DFT results

Hartree-Fock predicts that monoclinic Ca2Sb2O7 (C2/m, no. 12) has a calculated band gap of 13.39 eV. Experimentally, Ca2Sb2O7 (Imma) has a band gap of 4.02 eV.
r²SCAN predicts that C40 VSi2 (uniaxially strained by +1.2% along [11-20]) has a calculated band gap of 0.00 eV. Experiment gives unstrained VSi2 (P6222) a band gap of 0 eV (a metal, no gap).
HISS predicts that cubic RuPdSi2 (Fm-3m, no. 225) has a calculated band gap of 0.00 eV.
ωB97X gives tetragonal CuTlSe2 (P-4m2, no. 115) a calculated band gap of 3.44 eV.
r²SCANh predicts that orthorhombic InGa2AlAs4 (Pmm2, no. 25) (-0.8% biaxial strain parallel to (001)) has a calculated band gap of 1.40 eV.
HSE06 gives rhombohedral InGa5Sb6 (R3, no. 146) (+2% biaxial strain parallel to (0001)) a calculated band gap of 0.31 eV.
AM05 gives rock-salt CrN (Fm-3m, no. 225) a calculated band gap of 0.00 eV.
HSEsol predicts that tetragonal TiV3NiZn (I4/mmm, no. 139) has a calculated band gap of 0.00 eV.
HSE06 gives monoclinic Ca4Mg2Sb3As (Cm, no. 8) (cell parameters taken from Sr4Mg2Sb3As) a calculated band gap of 1.53 eV.
HSE06 gives trigonal SrAl2C2 (P-3m1, no. 164) a calculated band gap of 1.12 eV.
LDA predicts that ScAlN2 (P3m1) (at 2.5 GPa) has a calculated band gap of 3.29 eV.
PBEsol gives tetragonal ZrAlN2 (I41/amd, no. 141) a calculated band gap of 0.00 eV.